DFT results

| Formula | Symmetry | Method | Absolute value of the nuclear quadrupole coupling constant of zinc [MHz] | Highest Zn NQR frequency [MHz] |
|---|---|---|---|---|
| hexagonal Ca₂ZnGe₃ | P6₃/mmc | r²SCAN | 33.6 | 10.1 |